the aqueous cleavage of the Si-N bond of SiH2(NH2)-NHSiH3 (a cluster model of hydrogen-rich nitride or polysilazane) by HF with H3O⁺, 3 further explicit waters, etchant at 1 mol/L, its parts already together, associative path by ωB97M-V/C-PCM//B3LYP-D4 (remark: this method missed its lab check; in ωB97M-V/SMD it lies below a neighboring minimum, so is no barrier from that side) -> ΔG_TS4 relative to the sum of the isolated reactants (H transfer, T = 25 °C) -79.2 kJ/mol
aqueous cleavage of the Si-O bond of Si(OH)F2-OSiH3 (a cluster model of SiO2) by water (helped by acetic acid), with 3 extra explicit water molecules and 1 M etchant, via an associative route by ωB97M-V/SMD//B3LYP-D4 (remark: this method missed its lab check; in ωB97M-V/SMD it lies below a neighboring minimum, so is no barrier from that side) -> Gibbs free energy change at 25 °C on going from the separated reactants to transition state 4 (breaking of the Si-O bond) 35.7 kJ/mol